At the DFT (r2SCAN) level, CuZr2Si in Pmmn, no. 59 shows a volume of 17.9 Å³/atom. At the r²SCAN+rVV10 level, TaSnGaS5 in P-1, no. 2 shows a volume of 23.6 Å³/atom. At the DFT (r2SCAN) level, CoNiIr3In2 in Pm shows a volume of 16.1 Å³/atom. At the r²SCAN+rVV10 level, Co3NiS4 in P-3m1, no. 164 shows a volume of 14.0 Å³/atom.